NaBaBO3 (C2/m) by DFT (PBEsol) => average distance d_avg from Ba to the 17 nearest atoms 3.023 Å
Ba1 Ca2 Zn11 (Immm, orthorhombic) by DFT (PBEsol) => average distance d_avg from Ba to the 17 nearest atoms 3.430 Å